[MACE-MPA-0 (machine-learned potential)] FePt6Zn in P4/mmm: bulk modulus B = 224 GPa
[HSE06 hybrid DFT] CoNi₂Al in P4/mmm, tetragonal: computed band gap = 0.0 eV